| Crystal | Symmetry | System | Method | Remark | Result |
|---|---|---|---|---|---|
| GaN in the NaCl (B1) structure containing 16.7% zinc and 16.7% titanium on the metal sites | - | stress-free, one quasi-random Ga32Zn8Ti8N48 cell | LDA | not checked against measurements | lattice parameter a 4.205 angstrom |
| amorphous InGaZnO_x (In/Ga/Zn molar ratio 2/2/1) | - | O atom (bonded to 3 In and 1 Ga; 2.94 Å from the defect) at interstitial H (charge +1; as a hydroxyl; nearest metals Ga at 2.3 Å, Ga at 2.5 Å, Ga at 2.5 Å, In at 2.6 Å and Zn at 3.0 Å) | HSE06 on r²SCAN geometries | such values missed their lab check; a learned potential made the glass | ¹⁷O quadrupole coupling C_Q (eQV_zz/h) 2.84 MHz |
| surface reaction CH<sub>3</sub>C_ads → CH<sub>2</sub>C_ads + H_ads on single-crystal Ru(0001) | - | - | harmonic transition-state theory on r²SCAN+rVV10//rev-vdW-DF2 | the same calculation in rev-vdW-DF2 missed its lab check on barriers | log₁₀ of the forward rate constant k<sub>f</sub> (s⁻¹) at 200 °C 8.8; log₁₀ of the forward rate constant k<sub>f</sub> (s⁻¹) at 300 °C 9.3; log₁₀ of the forward rate constant k<sub>f</sub> (s⁻¹) at 400 °C 9.8; log10(k<sub>rev</sub>/s⁻¹) at 300 °C, per site at unit coverages 7.7 |
| B2 CaCd | Pm-3m | r2SCAN structure | PBEsol + Boltzmann transport with a constant relaxation time | the same calculation in r2SCAN missed its lab check on Hall coefficients for a constant mean free path | low-field Hall coefficient R<sub>0</sub> at T = 295 K 0.182 ×10⁻¹⁰ m³/C |